Simulation summary

Within r2SCAN+rVV10 and r2SCAN, BaAg2SiTe2Se2 [C2] is found to have an elastic tensor component C11 of 63.6 GPa, an elastic tensor component C12 of 20.1 GPa, an elastic tensor component C13 of 24.7 GPa, an elastic tensor component C22 of 44.2 GPa, an elastic tensor component C23 of 25.7 GPa and an elastic tensor component C33 of 72.5 GPa.

Within r2SCAN, monoclinic Al10Si2O19 [Pm, no. 6] is found to have an elastic tensor component C11 of 205 GPa, an elastic tensor component C12 of 61.8 GPa, an elastic tensor component C13 of 83.0 GPa, an elastic tensor component C22 of 386 GPa, an elastic tensor component C23 of 96.7 GPa and an elastic tensor component C33 of 147 GPa.